[r2SCAN+rVV10] SnRb2Se2S (space group P-1): conduction-band effective mass = 0.45 m_0
[r2SCAN] YbPdC2O6 (space group P-1): distance between the nearest carbon and oxygen atoms = 1.26 Å, distance between the nearest palladium and oxygen atoms = 2.15 Å, distance between the nearest ytterbium and oxygen atoms = 2.25 Å
[r2SCAN] Co2Zr2Si (space group Cmmm): elastic constant C11 = 153 GPa, elastic constant C12 = 81.4 GPa, elastic constant C13 = 93.0 GPa, elastic constant C22 = 315 GPa, elastic constant C23 = 60.2 GPa, elastic constant C33 = 189 GPa
[r2SCAN] Ir2Rh4La9 (space group P-3c1): avg. Bader charge (La) = 1.19 e, avg. Bader charge (Rh) = -1.71 e, avg. Bader charge (Ir) = -1.93 e